DFT results

crystal  system  theory  remark  average inverse phonon lifetime due to defects at 2 THz [ns⁻¹]  average inverse phonon lifetime due to defects at 3 THz [ns⁻¹]  average inverse phonon lifetime due to defects at 4 THz [ns⁻¹]  average inverse phonon lifetime due to defects at 6 THz [ns⁻¹]  average inverse phonon lifetime due to defects at 8 THz [ns⁻¹]  average inverse phonon lifetime due to defects at 12 THz [ns⁻¹]
3C-SiC  tantalum in an interstitial position, charge +3, no free-carrier scattering, 1e20 defects/cm³  HSE06 (partly with r2SCAN force constants) + T-matrix and Boltzmann transport  the same calculation in r2SCAN missed its lab check on dopants that give free carriers; the defect's scattering is probably a little low; from a small supercell, whose images affect the defect strongly; rough, as a distortion around the defect is nearly unstable  9.8  570  430  160  210  180